Calculated properties

DFT-HSE06 gives Si2BP in I-42d (wavelength: 213) a 213 nm refractive index calculated with the HSE06 hybrid functional of 3.12 and a birefringence Δn (λ = 213 nm, HSE06 bands) of 0.028.